Task: estimate the DFT (r2SCAN) result for tetragonal Pt5 Si1 Tl1 [P4/mmm, #123].
Answer: partial DOS of Pt 5d states at E_F per eV and Pt atom 0.44, partial DOS of Tl 6s states at E_F per eV and Tl atom 0.15, partial DOS of Tl 6p states at E_F per eV and Tl atom 0.12 and partial DOS of Si 3p states at E_F per eV and Si atom 0.25

Task: estimate the hybrid DFT (HSE06) result for cubic Ba2 Mo1 O6 U1 [Fm-3m, #225].
Answer: theoretical E_g 2.07 eV

Q: What does r2SCAN shifted to the HSE06 gap give for ThCu2P2 [P-3m1]?
A: The refractive index in the long-wavelength limit is 4.37, the electronic dielectric constant is 19.1, the 589 nm refractive index is 4.32, the long-wavelength birefringence is 0.254, the birefringence (λ = 589 nm) is 0.471 and the photon energy at which the direct absorption coefficient reaches 1 μm⁻¹ is 1.00 eV.

Task: estimate the r2SCAN+U result for orthorhombic F11 Np1 Pu2 [Ibam, #72].
Answer: DOS at E_F 0.43 per eV per atom

Task: estimate the DFT (r2SCAN) result for hexagonal Cu1 Ge2 La2 Pt1 [P-6m2, #187].
Answer: modulus of rigidity 40.1 GPa, Young's modulus E 105 GPa, Poisson's coefficient ν 0.31, density 8.31 g/cm^3, bulk modulus 89.4 GPa and universal anisotropy index A^U 0.12

Q: What does hybrid DFT (HSE06) give for K2AgYBr6 [P21/c]?
A: The theoretical E_g is 4.55 eV.

Task: estimate the r2SCAN+U result for MnH2Se2O8 [P21/c].
Answer: Bader partial charge averaged over Mn sites 1.66 e, Bader partial charge averaged over H sites 0.66 e, Bader partial charge averaged over Se sites 2.99 e and Bader partial charge averaged over O sites -1.12 e

Q: What does DFT (r2SCAN) give for orthorhombic Al9 Ir2 Y3 [Immm, #71]?
A: The interband ε_2 at 3 eV is 16 and the interband ε_2 at 5 eV is 9.9.

Q: What does r2SCAN+rVV10 give for KTlPbS2 [C2/m]?
A: The number of 3p electrons per potassium atom in filled states is 6.0, the band center ε_3p − E_VBM of occupied K states is -13.34 eV, the number of 6s electrons per thallium atom in filled states is 1.7, the band center ε_6s − E_VBM of occupied Tl states is -5.00 eV, the number of 6p electrons per thallium atom in filled states is 1.1 and the number of 6s electrons per lead atom in filled states is 1.8.

Task: estimate the DFT (r2SCAN) result for tetragonal Al3 Pd1 Ru2 [P4/mmm, #123].
Answer: DOS at E_F 0.36 per eV per atom

Q: What does r2SCAN+rVV10 give for tetragonal Au1 La5 Se8 [I-4, #82]?
A: The volume per atom is 26.2 A^3/atom.

Q: What does DFT (r2SCAN) give for ZrCo4B4 [P42/n]?
A: The formation energy per atom is -0.45 eV per atom.